Calculated properties

amorphous SiO₂ containing 1.4 free OH per nm², ligand transfer O* + BF3 → O-BF2* + F*, which hands F to a top Si atom (originally bonded to 4 O), surface area of 1.45 nm² per cell by r2SCAN+rVV10 (remark: one patch of a glass that a learned potential made; the site is in a strained three-membered ring; the surface is metastable, as it has a lower form) -> length of the new F-Si bond in the product 1.60 Å, length of the new B-O bond in the product 1.34 Å